Computed values

- orthorhombic LaYO3 (space group Pnma): r2SCAN, harmonic highest phonon at Γ without the LO shift by r2SCAN 608 cm⁻¹, most imaginary phonon (negative, or 0 if there is none) by r2SCAN -15 cm⁻¹, lowest optical phonon at Γ (negative if imaginary) by r2SCAN 64 cm⁻¹, top of the phonon spectrum by r2SCAN 612 cm⁻¹, lowest phonon among the waves that double the cell (negative if imaginary) by r2SCAN -15 cm⁻¹